{"formula": "substitutional hafnium on an ruthenium site in a-Ru₇₂B₂₈", "case": "site average", "xc": "DFT (r2SCAN)", "remark": "not checked against measurements; a learned potential made the glass; only 1 site gave a value; sites were chosen for an easy hop of the host's atom", "vacancy-mediated migration barrier into an adjacent Ru vacancy [eV]": 0.52}